HSE06 hybrid DFT predicts that RuSbAs (#14) (remark: doubtful: it includes the strain energy of another functional's geometry) has a formation enthalpy of -0.50 eV atom⁻¹.